{"compound": "Ti2Sn", "space_group": "I4/mmm", "system": "(001) surface, 13.5 Å film", "method": "r2SCAN", "work function [eV]": 3.58}
{"compound": "A15 Nb3Ir", "system": "substitutional Al impurity at the Ir site, 1 in 8", "method": "PBEsol", "substitution energy [eV]": 0.83}